Computed values

amorphous GaZnO_x (Ga/Zn = 1/5), O atom (neighbours Zn at 1.96 Å (which has 4 O), Zn at 1.97 Å (4 O), Zn at 2.03 Å (3 O), Zn at 2.07 Å (4 O); 5.45 Å from the defect) at an O vacancy holding one H (charge 0; as H on metal; the missing O was bonded to 1 Ga and 2 Zn; nearest metals Ga at 1.6 Å, Zn at 2.1 Å, Zn at 2.9 Å, Zn at 3.1 Å and Zn at 3.5 Å)
functional: LAK on r²SCAN geometries
remark: not checked against measurements; a learned potential made the glass; this form is never the stable one in HSE06
isotropic ¹⁷O hyperfine coupling: -51.2 MHz
principal ¹⁷O hyperfine value (smallest in size): -42.6 MHz
principal ¹⁷O hyperfine value (middle in size): -42.7 MHz
principal ¹⁷O hyperfine value (largest in size): -68.3 MHz

one NO molecule on free-standing monolayer h-BN with a triangular nine-atom hole (six B and three N) whose 9 rim atoms each carry one H, activated complex for permeation
functional: r²SCAN+rVV10
remark: within the noise
harmonic wavenumber of the guest with the sheet held still (3rd highest mode): 90 cm-1
harmonic wavenumber of the guest with the sheet held still (4th highest mode): 29 cm-1
harmonic wavenumber of the guest with the sheet held still (5th highest mode, negative if imaginary): -54 cm-1

low-density non-crystalline InGaZnO4 (mass density 5.24 g/cm³), O atom (bonded to 1 In and 2 Ga; 3.00 Å from the defect) at an O vacancy holding one H (charge +1; as H on metal; the missing O was bonded to 1 In and 2 Zn; nearest metals In at 1.9 Å, Zn at 2.2 Å, Zn at 2.3 Å, Zn at 3.3 Å and In at 4.1 Å)
functional: r²SCAN
remark: such values missed their lab check; a learned potential made the glass; includes a lasting rearrangement of the glass
quadrupole coupling C_Q of ¹⁷O: 4.83 MHz
field-gradient asymmetry η: 0.77

a free-standing (010) film of 6 cation layers cut from polar orthorhombic (Pca21) ZrO2, polar axis c, with 2 × (O replaced by 2 F) on each face per 27 Å² cell
functional: r²SCAN+rVV10
remark: not checked against measurements; it may have no barrier to the lower form; only metastable
surface energy (mean of both faces, relative to the crystal and free HF and H2O at 0 K): -1.00 J/m²
energy relative to the bulk monoclinic (P21/c) phase and free HF and H2O at 0 K: -244.7 meV per cation
energy change from the bare film (per O replaced by 2 F, taking up HF and giving off H2O, negative if favorable): -2.590 eV
energy above the lowest structure found for this film: 86 meV per cation
magnitude of the difference between its faces' vacuum levels: 1.82 eV
change in ionisation energy from the bare film (from the bulk band edge, mean of both faces): 1.19 eV

SiF2N(CH3)2(a) → N(CH3)2(a) + SiF2(a) at the Si-terminated TaSi2(10-12) surface
functional: harmonic transition-state theory on r²SCAN+rVV10//rev-vdW-DF2
remark: the same calculation in rev-vdW-DF2 missed its lab check on barriers
log10 of the forward rate constant in s⁻¹ (200 °C): 4.5
log10 of the forward rate constant in s⁻¹ (300 °C): 6.1
log10 of the forward rate constant in s⁻¹ (400 °C): 7.2
log10 of the backward rate constant in s⁻¹ (300 °C, per site at unit coverages): 10.5

α-cristobalite SiO2(101) with 4.9 single silanols per nm², C atom (in C3H9Al; bonded to 3 H and Al; C-Al 2.03 Å) of the adsorbed product of the step O-SiMe3* + Al2Me6 → O-Al2Me5* + SiMe4 (earlier: SiMe3(NMe2) binds at O-H and loses NMe2 as HNMe2), coverage 0.61 per nm²
functional: r²SCAN ΔSCF on r²SCAN+rVV10 geometries
remark: not checked against measurements; the product may have lower forms
core-level C 1s binding-energy shift (relative to C bonded to 3 H and Al in gaseous Al2Me6): 0.48 eV
initial-state part of the C 1s shift (relative to C bonded to 3 H and Al in gaseous Al2Me6): 1.36 eV
final-state (screening) part of the C 1s shift (relative to C bonded to 3 H and Al in gaseous Al2Me6): -0.88 eV

a single Mo adatom on Mo(110) with Ga in a quarter of its top layer
functional: transition-state theory on RPBE with r²SCAN+rVV10's prefactor
remark: not checked against measurements; the added element's arrangement is assumed
rate per path of hopping in the easiest direction (25 °C): 2e-09 s⁻¹
rate per path of hopping in the easiest direction (100 °C): 3.5e-05 s⁻¹
rate per path of hopping in the easiest direction (250 °C): 2.5 s⁻¹
rate per path of hopping in the easiest direction (400 °C): 1200 s⁻¹

B2 ruthenium monoaluminide, substitutional Ti on the Ru site
functional: RPBE
remark: not checked against measurements
isotropic principal value of the elastic dipole (positive if it expands the crystal): 6.3 eV

initially bare Rh(111), after adsorbing 12.1 H per nm², 0.75 nm² cell
functional: r²SCAN+rVV10
remark: its electronic state is in doubt; r2SCAN+rVV10's magnetism here may be an artefact
mean Bader charge (added H bonded to 3 Rh, in an fcc hollow): -0.16 e
mean H-Rh bond length (added H bonded to 3 Rh, in an fcc hollow): 1.832 Å

aqueous-phase scission of the yttrium–oxygen bond in YF2(H2O)-OY(OH)2(H2O) (a molecular model for Y2O3) by the HF2⁻ ion, microsolvated by 3 extra waters, 1 mol/L etchant, metal binds the entering ligand first
functional: ωB97M-V/C-PCM//B3LYP-D4
remark: this method missed its lab check; the change with temperature is unreliable; rough, as its top isn't a saddle; the metal has fewer neighbors than in many solids, so may react far more easily than its film; the metal may hold too few waters; ωB97M-V's barriers on metals are below measured ones; forms with a further bridge, which can be much lower, were left out
log10 of the Eyring rate per bond in s⁻¹ (80 °C, 1 mol/L of etchant): 4.1

Rh_5 cluster on monolayer MoTe2, lowest in energy among the heaped or upright isomers
functional: r²SCAN+rVV10
shortest Rh-Rh distance within the cluster: 2.44 Å
shortest distance to a surface Te atom: 2.44 Å
net Bader charge on the cluster: -0.70 e
net Hirshfeld spin moment on the cluster: 4.2 μB
adhesion energy against the free cluster frozen in this shape (positive if bound): 7.31 eV

gaseous acetylacetone (enol) (Hacac), C atom (bonded to H and 2 C), isolated, in vacuum
functional: r²SCAN on r²SCAN+rVV10 geometries
Bader charge of C (ground state): 0.04 e
Bader charge of C (with the core hole, counting its charge): -1.29 e

the aqueous cleavage of the Ge-O bond of GeH2(SiH3)-OH (a cluster model of SiGe) by HCl, 3 further explicit waters, etchant at 1 mol/L, its parts already together, associative path
functional: ωB97M-V/C-PCM//B3LYP-D4
remark: this method missed its lab check
Gibbs energy barrier at 25 °C (largest rise from the reactants or any minimum reached first): 22.1 kJ/mol
log10 of the Eyring rate per bond in s⁻¹ (25 °C, 1 mol/L of preassociated etchant): 8.9

rutile-type TiO2 with 1 substitutional Mg on the Ti sublattice and 1 vacancy on the O sublattice per 8-formula-unit cell, lowest-energy arrangement considered, (110) film with in-plane lattice parameters fixed to those of RuO2, SG P1
functional: r²SCAN+rVV10
remark: not checked against measurements; for one orientation of the dopants
mean bond length of Mg: 1.981 Å
shortest bond of Mg: 1.927 Å
effective coordination number of Mg: 4.8
largest displacement of Mg from its ideal site: 0.19 Å
mean bond length of Ti: 1.930 Å
shortest bond of Ti: 1.763 Å

interstitial H in amorphous In-Ga oxide (In:Ga = 3:1), 180-atom sample no. 1
functional: DD-PBE0 + transition-state theory with r²SCAN prefactors
remark: a learned potential made the glass; the activation energy is too high, to judge by measurements
log10 of the defect's diffusivity in cm²/s (charge +1, at 100 °C): -18.0
log10 of the defect's diffusivity in cm²/s (charge +1, at 200 °C): -14.5
log10 of the defect's diffusivity in cm²/s (charge +1, at 300 °C): -12.2
log10 of the defect's diffusivity in cm²/s (charge +1, at 400 °C): -10.6

polar orthorhombic (Pca21) ZrO2 with Mo on 6.25% of the cation sites and compensating vacancies on 3.12% of the cation sites, stress-free, one quasi-random Zr29Mo2O64 cell, single domain, axis 1 the long one and 3 along the polarization as counted from fluorite
functional: r²SCAN+rVV10
clamped-ion piezoelectric constant e33: 0.60 C/m²
internal-strain part of the piezoelectric constant e33: -2.61 C/m²
clamped-ion elastic constant C33: 414 GPa

fluorinated (0001)-oriented alpha-phase Al2O3, fluorine areal density 10.2×10¹⁴ cm⁻², reaction Al* + F* + H(Me2amd)(g) → Al(Me2amd)* + HF(g) (Me2amd = N,N'-dimethylacetamidinate) at a top Al atom (originally bonded to 3 F and 3 O), on a reconstructed surface, cell area 1.37 nm²
functional: rev-vdW-DF2//r²SCAN+rVV10
remark: not checked against measurements; the starting site has a lower form; the surface has many rebuilt forms, and lower ones may exist
reaction energy of the ligand's uptake: -1.06 eV

gaseous GaOCl, name: chlorooxogallium
functional: ωB97X-D3(BJ)
harmonic wavenumber (mode 1 of 4 in ascending order): 162 cm-1
harmonic wavenumber (mode 2 of 4 in ascending order): 162 cm-1
harmonic wavenumber (mode 3 of 4 in ascending order): 460 cm-1
harmonic wavenumber (mode 4 of 4 in ascending order): 970 cm-1

Ruddlesden-Popper Sr2TiO4 with 2 Sr replaced by Ba per 4 formula units, lowest arrangement found, stress-free, space group Pmma, the ideal Ruddlesden-Popper cell's axes a ≤ b
functional: LDA
remark: the same calculation in r2SCAN+rVV10 missed its lab check
soft-mode frequency along a: 92 cm-1
soft-mode frequency along b: 92 cm-1
soft-mode frequency along c: 214 cm-1
soft-mode share of the ionic permittivity along a: 0.11
soft-mode share of the ionic permittivity along b: 0.11
soft-mode share of the ionic permittivity along c: 0.37

bare Ru(0001), N atom (in C6H18N3Ti; bonded to 2 C and Ti) of the adsorbed product of the step Ti(NMe2)4 → Ti(NMe2)3* + NMe2*, coverage 0.99 per nm²
functional: r²SCAN ΔSCF on r²SCAN+rVV10 geometries
remark: its lab check passed, but had no case like this; the product may have lower forms; the hole is probably overscreened in this small cell
core-level N 1s binding energy (from the Fermi level, calibrated to one measured line): 397.81 eV

CH2CO adsorbed on the Ir(111) surface precovered with 15.5 × 10^14 Zn atoms/cm², A = 1.03 nm²
functional: rev-vdW-DF2
remark: this method missed its lab check on clean surfaces
adsorption energy (negative if bound): -0.36 eV
change in adsorption energy from the clean surface (positive if weaker): 1.48 eV

LiC6 in P6/mmm, (11-20) top surface, current along [0001], single crystal with fully diffuse surfaces
functional: r²SCAN + a Boltzmann size-effect model
remark: not checked against measurements; its bulk resistivity comes from a calculation that missed its lab check
square-wire resistivity at 295 K (5 nm wide): 138 μΩ cm
square-wire resistivity at 295 K (10 nm wide): 79.2 μΩ cm
square-wire resistivity at 295 K (20 nm wide): 48.2 μΩ cm

amorphous In-Ga-Zn-O (In:Ga:Zn = 1:3:2), Ga atom (bonded to 4 O at 1.81 to 1.88 Å) (the lower in coupling of 2 such), sample 7, generated by quenching, no defect introduced
functional: LAK on r²SCAN geometries
remark: such values missed their lab check; a learned potential made the glass
quadrupole coupling C_Q of ⁷¹Ga: -12.4 MHz

free-standing rutile (P42/mnm) TiO2(100) slab with 6 cation layers, (2×2) surface cell of 54 Å², 5 H2O adsorbed per side
functional: r²SCAN+rVV10
remark: not checked against measurements
mean bond length in cation layer 1 (counted from the surface, mean of both faces): 1.934 Å
mean bond length in cation layer 2 (counted from the surface, mean of both faces): 1.946 Å
mean bond length in cation layer 3 (counted from the surface, mean of both faces): 1.950 Å

amorphous In-Ga-Zn oxide (In:Ga:Zn = 1:3:6), Zn atom (bonded to 4 O; 3.57 Å from the defect) at an O vacancy holding two H (charge 0; as two H on metals; the missing O was bonded to 1 Ga and 3 Zn; nearest metals Ga at 1.9 Å, Zn at 2.0 Å, Zn at 2.0 Å, Zn at 2.3 Å and Ga at 3.4 Å)
functional: r²SCAN
remark: such values missed their lab check; a learned potential made the glass
quadrupole coupling C_Q of ⁶⁷Zn: -16.7 MHz
field-gradient asymmetry η: 0.84

porous OSG (SiCOH) with CH3/Si = 2/3 (Si27C18O45H54 cell), one CO molecule, at the bottleneck of one simulation cell, centered 3.02 Å from the nearest atom of the unperturbed glass, shortest guest–host contact O···H 2.97 Å
functional: r²SCAN on r²SCAN+rVV10 geometries
remark: not checked against measurements; the glass is a bond-switching model; a lower path may be missing; the top is approximate, as no saddle converged
barrier to permeation (highest point of the easiest path through the glass, relative to the free gas): -0.03 eV
barrier to diffusion (highest point of the easiest path through the glass, relative to the lowest site): 0.04 eV

complex formed between IrCl3 and SiH3 prior to the gas-phase abstraction yielding IrCl2 and SiH3Cl, 2S + 1 = 4
functional: PBE0-D3(BJ)//ωB97X-D3(BJ)
remark: not checked against measurements; strong spin-orbit coupling is left out
enthalpy at 298 K relative to the separated reactants: -208.9 kJ/mol

I⁻ + Mn(CO)2⁺ ion-pair channel of gas-phase MnI(CO)2 under electron impact
functional: r²SCAN-D4//ωB97X-D3(BJ)
remark: not checked against measurements
thermochemical threshold energy at 0 K: 6.79 eV

SiH3SiH on Si-terminated NiSi2(111)
functional: rev-vdW-DF2
remark: this method missed its lab check
formation energy (against SiH4(g) and H2(g)): -0.50 eV

beta-Si3N4 (0001) surface, 6.0 NH2/nm² + 6.0 NH/nm², reaction N-H* + AlEt3 → N-AlEt2* + C2H6 (first ligand exchange), surface supercell of 1.50 nm²
functional: r²SCAN+rVV10
H-C distance at the transition state (a bond that the reaction forms): 1.45 Å
Al-N distance at the transition state (a bond that the reaction forms): 1.92 Å
N-H distance at the transition state (a bond that the reaction breaks): 1.34 Å
Al-C distance at the transition state (a bond that the reaction breaks): 2.17 Å
lower bound on the transition state's imaginary frequency: 1387 cm-1

Al3Ni2 in P-3m1, #164, O in an interstitial position, at 1 bar O2, assuming no compound formation
functional: RPBE on rescaled r²SCAN geometries
remark: not checked against measurements; beyond the dilute limit, so only a formal value
log10 of the solubility in O atoms per host atom (100 °C): 23.5
log10 of the solubility in O atoms per host atom (400 °C): 11.2
log10 of the solubility in O atoms per host atom (800 °C): 5.6

SiC (carborundum) in F-43m, #216, As on C's site at the intrinsic stacking fault on (111), q = +1
functional: r²SCAN (VASP)
remark: not checked against measurements; uncertain by about 0.01 eV from the potential step across the fault
segregation energy (on the site nearest the fault plane, negative if bound, from the side of the polar fault on which the guest's energy is lower): 0.135 eV
segregation energy (on the lowest site near the fault, negative if bound, from the side of the polar fault on which the guest's energy is lower): -0.044 eV